Simulation summary

## Cs2BeF4 [Pnma]
DFT-r2SCAN results
rms displacement along one axis at 0 K (Cs): 0.047 Å
rms displacement along one axis at 0 K (Be): 0.066 Å
rms displacement along one axis at 0 K (F): 0.076 Å

## Sr4Se3S [R-3m]
r²SCAN+rVV10 results
rms displacement along one axis at 0 K (Sr): 0.043 Å
rms displacement along one axis at 0 K (Se): 0.044 Å
rms displacement along one axis at 0 K (S): 0.054 Å

## Nd3Au3Bi4 [I-43d]
r²SCAN+rVV10 results
rms displacement along one axis at 0 K (Nd): 0.037 Å
rms displacement along one axis at 0 K (Au): 0.036 Å
rms displacement along one axis at 0 K (Bi): 0.033 Å

## D019 Co3Pt
DFT-r2SCAN results
rms displacement along one axis at 0 K (Co): 0.039 Å
rms displacement along one axis at 0 K (Pt): 0.028 Å

## Cs4Co3F10 [P-1]
r²SCAN+U results
rms displacement along one axis at 0 K (Cs): 0.047 Å
rms displacement along one axis at 0 K (Co): 0.044 Å
rms displacement along one axis at 0 K (F): 0.071 Å

## Zr5CSb3 [P63/mcm]
DFT-r2SCAN results
rms displacement along one axis at 0 K (Zr): 0.036 Å
rms displacement along one axis at 0 K (C): 0.058 Å
rms displacement along one axis at 0 K (Sb): 0.034 Å

## 1T-zirconium disulfide [P-3m1]
r²SCAN+rVV10 results
rms displacement along one axis at 0 K (Zr): 0.042 Å
rms displacement along one axis at 0 K (S): 0.051 Å

## Pt2SnSe6 [C2/m]
r²SCAN+rVV10 results
rms displacement along one axis at 0 K (Pt): 0.029 Å
rms displacement along one axis at 0 K (Sn): 0.037 Å
rms displacement along one axis at 0 K (Se): 0.040 Å